## bond scission of adsorbed SiCl₂CH₃ that gives SiClCH₃* and Cl* on ruthenium (0001)
optB88-vdW//rev-vdW-DF2 results
remark: not checked against measurements
reaction energy (each species adsorbed separately): -0.72 eV